First-principles data

Calculations on the reaction PH2C(CH3)3(g) → PHC(CH3)3* + H* (dissociative adsorption) at neighbouring atoms of two dimers in one row (bare Si and bare Si) on clean Si(001)-2×1 (2.36 nm² cell) with r2SCAN+rVV10 (remark: not checked against measurements) yield an adsorption energy before reaction (negative if bound) of -1.82 eV.
Calculations on the etch step (*O)Si(OH)3 + HCOOH(g) → *OH + Si(OCHO)(OH)3(g) (HCOOH breaking the last Si-O back bond; once the site has reacted with 2 H2O) on amorphous SiO2 with 4.1 OH per nm² (at the Si that starts bonded to O at 1.61, O at 1.61, O at 1.63 and O at 1.65 Å, whose 1.63 Å bond breaks, 1.45 nm² cell) with rev-vdW-DF2//r2SCAN+rVV10 (remark: not checked against measurements; one patch of a glass that a learned potential made; one site of one small amorphous model; the surface is metastable, as it has a lower form) yield an adsorption energy before reaction (negative if bound) of -0.89 eV, a reaction energy (from the separated reactants to the separated products) of 0.74 eV, a reaction energy (from the separated reactants to the adsorbed products, before desorption) of -0.40 eV and a desorption energy of the gaseous product of 1.14 eV.